DFT results

Task: estimate the optB86b-vdW on r2SCAN geometries result for Bi at the Zr position in zirconium monocarbide [Fm-3m] (rich limits set by the pure elements or spontaneous vacancies, ignoring other compounds) (remark: not checked against measurements).
Answer: solution energy of Bi under Zr-rich conditions, relative to bulk Bi 6.92 eV and solution energy of Bi under C-rich conditions, relative to bulk Bi 5.73 eV

Task: estimate the HISS result for Al at the Hf position neighboring Al at the Hf position in monoclinic hafnia [P2_1/c] (net spin 2 μB at charge +2 and 1 μB at charge +1) (remark: the same atoms are lower as another defect; such values missed their lab check).
Answer: accepting-mode phonon energy ħΩ for charge state +2, along the +2/+1 configuration coordinate 33 meV, structural relaxation energy of the q = +1 state from the atomic positions of the q = +2 state 1.66 eV, Huang–Rhys S of the final charge state +1 after a vertical transition at the geometry of charge state +2 46, accepting-mode phonon energy ħΩ for charge state +1, along the +2/+1 configuration coordinate 32 meV and full width at half maximum of the emission band at 0 K for electron capture at charge +2 0.57 eV

Task: estimate the r2SCAN ΔSCF on r2SCAN+rVV10 geometries result for a surface Mo atom (bonded to 10 Mo, and to 2 C of the adsorbate; 0.2 Å above the adsorbate-free surface's top heavy atom; one of 2 alike) beside intact adsorbed MgCp2 on clean (110) surface of molybdenum (coverage 0.89 per nm²) (remark: its lab check passed, but had no case like this; partly dissociated, with a bond stretched by over 18%).
Answer: molybdenum 3d5/2 core-electron binding energy shift (ΔCEBE) from the same level in the substrate 0.01 eV, Mo 3d5/2 XPS shift due to initial-state effects, measured from the substrate's own peak 0.18 eV and final-state component of the Mo 3d5/2 CLS (referenced to the substrate line) -0.17 eV

Q: What does optB88-vdW on rev-vdW-DF2 geometries give for an ordered monolayer of the thiol C12H23F3S (R-SH → RS* + ½ H2, R = 12,12,12-trifluorododecyl) on (110) face of bare tantalum (3.72 molecules per nm², 2 per cell) (remark: not checked against measurements)?
A: The reaction energy per molecule relative to the uncoated surface and gas-phase molecules (negative = favorable) is -4.14 eV.

Q: What does r2SCAN on r2SCAN+rVV10 geometries give for a Sn atom (bonded to 4 Cl, and to O of the surface) of intact adsorbed SnCl4 on Si(100)-(2×1), with one OH and one H on each dimer, and every OH on the same side of the row (coverage 0.85 per nm²) (remark: the surface is metastable, as it has a lower form; at best metastable, as a reacted form is lower; less sure, as electrons probably drifted into a level that the hole pulls down)?
A: The final-state Bader charge of Sn, including the core-hole charge is 2.17 e and the Bader electrons gained by the adsorbate upon core-hole creation (overestimates the charge transfer) is 0.53.

Q: What does rev-vdW-DF2 give for TiI4(gas) + Si2Cl6(gas) + 5 H2(gas) → TiSi2(solid) + 6 HCl(gas) + 4 HI(gas) (remark: this method missed its lab check, putting depositions too far uphill)?
A: The reaction energy without zero-point or thermal corrections is 7.15 eV, the thermodynamic driving force as ΔG of reaction at 200 °C, each gas at 1 bar is 4.89 eV, the thermodynamic driving force as ΔG of reaction at 300 °C, each gas at 1 bar is 4.44 eV and the thermodynamic driving force as ΔG of reaction at 400 °C, each gas at 1 bar is 4.01 eV.

Task: estimate the rev-vdW-DF2//r2SCAN+rVV10 result for the etch step (*N)2(*NH)Si(NH2) + HF(g) + NH3(g) → (*N)2SiF(NH2)···*NH2 + NH3(g) (HF adding across the Si-N back bond (to *NH), with NH3 as the proton's relay) on a-Si3N4 (NH2 areal density = 4.3 nm⁻², NH areal density = 4.3 nm⁻²) (at the Si that starts bonded to N at 1.71, N at 1.71, N at 1.81 and N at 1.85 Å, 1.16 nm² cell) (remark: r2SCAN+rVV10 missed its lab check on barriers; a higher saddle may lie on the way; a lower path may exist; its edge-sharing tetrahedra may be unusually reactive; one patch of a glass that a learned potential made; one site of one small amorphous model; other bonds change too; the saddle covers only a later part of the step; the surface is metastable, as it has a lower form).
Answer: barrier height ΔE‡ above the adsorbed pre-reaction complex 0.88 eV and transition-state energy relative to the separated reactants -0.66 eV

Task: estimate the HISS + one-dimensional multiphonon theory with HSE06 coupling result for a vacancy of Ge in rutile GeO2 [P42/mnm] (net spin 2 μB at charge -2 and 1 μB at charge -3) (remark: such values missed their lab check badly, and real capture can be far faster).
Answer: electron capture cross section by direct multiphonon emission at 300 K for the defect in charge state -2 2.7e-20 cm²

Q: What does HSE06 + one-dimensional multiphonon theory give for N on O's site in ZrSiO4 [I41/amd] (net spin 1 μB at charge +2 and 0 μB at charge +1, in a metastable form at charge +2) (remark: one charge is never the lowest (negative U); the same atoms are lower as another defect; such values missed their lab check badly, and real capture can be far faster)?
A: The hole capture cross-section σ_p at 300 K via direct multiphonon emission, defect charge q = +1 before capture is 2.6e-18 cm², the hole capture cross-section σ_p at 150 K via direct multiphonon emission, defect charge q = +1 before capture is 2.1e-19 cm², the hole capture cross-section σ_p at 450 K via direct multiphonon emission, defect charge q = +1 before capture is 7.7e-18 cm², the C_p (300 K, direct multiphonon capture, defect charge q = +1 before capture) is 1.5e-11 cm³/s and the E_a(σ_p) near 300 K, q = +1 before capture is 0.08 eV.

Task: estimate the HSE06 hybrid DFT result for Ag at the Ga position in zinc-blende gallium(III) arsenide (net spin 1 μB at charge -1 and 0 μB at charge -2) (remark: such energies were too low in their lab check).
Answer: E_em for electron capture at q = -1 (vertical, if radiative) 0.66 eV, vertical photoionisation energy for electron release from charge state -2 0.88 eV, E_em for hole capture at q = -2 (vertical, if radiative) 0.47 eV and vertical valence-band-to-defect transition energy, initial charge -1 0.69 eV

Q: What does optB88-vdW//rev-vdW-DF2 give for the reaction RhCp(CO)2* → Rh(CO)2* + (Cp)* on Rh(211) precovered with 7.3 CO per nm² (1.78 nm² cell) (remark: the same calculation in rev-vdW-DF2 missed its lab check on clean surfaces' barriers; the barrier may be too high, as the path starts above the reactants' lowest state; the clean surface's value is doubtful)?
A: The change in transition-state energy from the clean surface, with both energies relative to the gas is 1.86 eV.

Q: What does r2SCAN meta-GGA give for an As dangling bond (backed by three Ga) with added OH near the interface of HfO2 on GaAs(110) (1.1 Å into the GaAs from interface 2, the lower (110) face of GaAs against HfO2) (remark: one site in one model; the passivant doesn't stay bonded at the defect; the defect moves or rebonds away from this site; its depth differs with its charge; this method missed its lab check)?
A: The O-H bond distance, charge state -2 is 0.963 Å, the harmonic O-H stretch frequency at charge -2 is 3772 cm-1, the anharmonically corrected O-H stretching frequency, q = -2 is 3587 cm-1, the O-D stretch frequency in the harmonic approximation, charge state -2 is 2746 cm-1 and the anharmonic O–D stretching-mode wavenumber (q = -2) is 2648 cm-1.